formula  symmetry  system  functional  remark  result
bixbyite In2O3  Ia-3  Cd on In's site, on the In site with 6 O neighbours at a mean 2.19 Å, net spin 1 μB at charge 0 and 0 μB at charge -1  DFT-HSE06  the host also self-traps holes; such barriers missed their lab check, and real ones can be far lower  Marcus hole-capture barrier, q = -1 0.04 eV
gallium nitride GaN  -  complex formed by B substituting for Ga and a N monovacancy (BGa–VN), total spin moment of 1 μB in the +2 charge state and 0 μB in the +1 charge state, with a metastable structure in the +1 charge state  HISS  one charge is never the lowest (negative U); such barriers missed their lab check, and real ones can be far lower  Marcus electron-capture barrier, q = +2 0.75 eV; classical hole-capture energy barrier from the crossing of the configuration-coordinate curves, initial charge +1 0.00 eV; Marcus hole-capture barrier, q = +1 0.00 eV
gallium arsenide GaAs  -  O substituting for As (OAs), total magnetization (μB): 1 for q = 0, 0 for q = -1  DFT-r2SCAN  one charge is never the lowest (negative U); one vibration describes it poorly; from an extrapolated curve; such barriers missed their lab check, and real ones can be far lower  Marcus electron-capture barrier, q = 0 0.05 eV; classical hole-capture energy barrier from the crossing of the configuration-coordinate curves, initial charge -1 0.02 eV; Marcus hole-capture barrier, q = -1 0.00 eV
cubic Y2O3  No. 206  Cu substituting for Y (CuY), Y site with 6 O ligands, mean bond length 2.28 Å, net spin moment 2 μB when the charge is 0 and 1 μB when it is -1, metastable geometry at charge -1  DFT-r2SCAN  such barriers missed their lab check, and real ones can be far lower  Marcus electron-capture barrier, q = 0 1.06 eV
beta-Ga2O3  -  complex formed by C substituting for O and H in an interstitial position (C_O–H_i), O site with 3 Ga ligands, mean bond length 1.91 Å, net spin moment 0 μB when the charge is +3 and 1 μB when it is +2, metastable geometry at charge +3  DFT-r2SCAN  it has rearranged away from the named sites; one charge is never the lowest (negative U); one vibration describes it poorly; the host also self-traps holes; from an extrapolated curve; such barriers missed their lab check, and real ones can be far lower  Marcus hole-capture barrier, q = +2 0.09 eV
HfZrO4  Pc  Rh on Hf's site, net spin 1 μB at charge 0 and 0 μB at charge -1  DFT-HSE06  the host also self-traps holes; such barriers missed their lab check, and real ones can be far lower  Marcus hole-capture barrier, q = -1 0.28 eV
A-type La2O3  -  Ni substituting for La (NiLa), total spin moment of 2 μB in the -1 charge state and 1 μB in the -2 charge state, with a metastable structure in the -2 charge state  DD-r2SCAN  it has rearranged away from the named sites; one vibration describes it poorly; the host also self-traps holes; such barriers missed their lab check, and real ones can be far lower  Marcus hole-capture barrier, q = -2 1.29 eV
beta-Si3N4  P63/m  Al on Si's site next to a vacancy of N, on the N site with 3 Si neighbours at a mean 1.73 Å, net spin 0 μB at charge 0 and 1 μB at charge -1  HISS  such barriers missed their lab check, and real ones can be far lower  Marcus electron-capture barrier, q = 0 0.34 eV; Marcus hole-capture barrier, q = -1 1.76 eV